DFT results

Within transition-state theory on HSE06-D3(BJ)//r2SCAN+rVV10, trimethylgallium adsorbed on amorphous SiO2 with 4.1 OH/nm² (surface cell area 1.45 nm², p = 10 Pa) (remark: not checked against measurements; one patch of a glass that a learned potential made; the slab has a lower form) is found to have a log10 θ_mol,eq (fractional, non-reactive) at 250 °C of -7.6.

Within ωB97M-V/SMD//B3LYP-D4 with 12 explicit outer waters, [Ge(OH)(H2O)2]⁺(aq) = [Ge(OH)2(H2O)](aq) + H⁺(aq) (remark: this method missed its lab check; the method's mean absolute error on like measurements is 1.6 log units) is found to have an acidity constant pK_a at 25 °C of 2.0 and a ΔrG° at 25 °C of 11.2 kJ/mol.

Within HSE06 hybrid DFT, hafnium at an interstitial site (Hf(i)) in elemental silicon (Si) (total magnetization (μB): 3 for q = +1, 2 for q = 0) (remark: the spin is unsure; such barriers missed their lab check, and real ones can be far lower) is found to have a non-radiative electron-capture barrier by Marcus theory, starting from charge state +1 of 0.17 eV and a classical activation energy for hole capture at charge 0, from the CC diagram of 2.41 eV.

Within LAK on r2SCAN geometries, an O atom (bonded to 4 In; 3.56 Å from the defect) at an O vacancy holding one H (charge -1; as H on metal; the missing O was bonded to 4 In; nearest metals In at 2.2 Å, In at 2.4 Å, In at 2.5 Å, In at 2.6 Å and In at 2.6 Å) in a-InGaZnO (In:Ga:Zn = 10:1:1) (remark: such values missed their lab check; a learned potential made the glass; it may ionize in a larger cell; metals trap two of the electrons, and in HSE06 such forms are almost never as stable as charge +1) is found to have a ¹⁷O quadrupole coupling C_Q (eQV_zz/h) of -1.63 MHz.

the aqueous cleavage of the Si-O bond of Si(OH)2-O in the ring Si(OH)2O(SiH2O)4 (a cluster model of SiO2) by HF2⁻ (3 additional explicit water molecules, 1 M etchant, associative mechanism) was studied in ωB97M-V/C-PCM//B3LYP-D4 (remark: this method missed its lab check; the change with temperature is unreliable), where its log10(k_Eyring/s⁻¹) per bond at 80 °C with 1 mol/L etchant equals 3.8.

Within LAK on r2SCAN geometries, a Ga atom (bonded to 6 O; 3.85 Å from the defect) at an O vacancy (charge 0; the missing O was bonded to 4 Ga; nearest metals Ga at 1.4 Å, Ga at 2.0 Å, Ga at 2.1 Å, Ga at 2.2 Å and Ga at 3.4 Å) in amorphous Ga2O3 (remark: such values missed their lab check; a learned potential made the glass) is found to have a gallium-71 quadrupolar coupling C_Q of -10.9 MHz.

The reaction Hthd → thd* + H* (by O-H scission; Hthd = 2,2,6,6-tetramethyl-3,5-heptanedione (enol)) on bare Ru(0001) surface (surface cell area 1.57 nm², p = 10 Pa) was studied in transition-state theory on r2SCAN+rVV10 (remark: this method missed its lab check on sticking probabilities; with estimated vibrations), where its log10 of net reaction events per site per second at 150 °C, disregarding competing reactions equals 4.3, its log10 of net reaction events per site per second at 250 °C, disregarding competing reactions equals 4.2, its log10 of net reaction events per site per second at 350 °C, disregarding competing reactions equals 4.2 and its log10 of net reaction events per site per second at 450 °C, disregarding competing reactions equals 4.2.

Within transition-state theory on rev-vdW-DF2//r2SCAN+rVV10, tricarbonyl(trimethylenemethane)ruthenium adsorbed on a full inhibitor layer of aniline (bound by aniline → aniline*; 1.8 per nm²), less one molecule per cell, on bare Pt(111) (1.67 nm² cell, gas at 10 Pa) (remark: not checked against measurements; with estimated vibrations) is found to have a log10 θ_mol,eq (fractional, non-reactive) at 250 °C of 0.0.